HfNbSn(100) slab (I4/mmm), 8.0 Å film by DFT-PBEsol => electronic density of states near the Fermi level (within about 0.2 eV) 1.227 states/eV per atom
Nb5IrRh4(110) slab (P4/mmm), 4.0 Å film by GAM (remark: doubtful) => electronic density of states near the Fermi level (within about 0.2 eV) 1.226 states/eV per atom
FeIrCo4 (Pmmm), (110) surface, 8.2 Å film by HSEsol (remark: not the ground state) => electronic density of states near the Fermi level (within about 0.2 eV) 0.324 states/eV per atom, spin polarisation near the Fermi level -28.72 %, maximum local spin moment 3.317 μB
Mg2NiSi(11-20) slab (P63/mmc), 6.1 Å film by HISS (remark: doubtful) => electronic density of states near the Fermi level (within about 0.2 eV) 0.343 states/eV per atom
WNi3 (P63/mmc) by DFT-PBEsol => electronic density of states near the Fermi level (within about 0.2 eV) 0.965 states/eV per atom
Fe3Co2Pt4Ni(110) slab (Pmm2), 8.6 Å film by DFT-r2SCAN => electronic density of states near the Fermi level (within about 0.2 eV) 0.653 states/eV per atom, spin polarisation near the Fermi level -57.49 %, maximum local spin moment 3.468 μB
Co2SnGe(010) slab (P21/c), 9.4 Å film by MS-B86bl => electronic density of states near the Fermi level (within about 0.2 eV) 0.665 states/eV per atom
V5Cr(10-10) slab (P63/mmc), 4.3 Å film by HSE12s => electronic density of states near the Fermi level (within about 0.2 eV) 1.026 states/eV per atom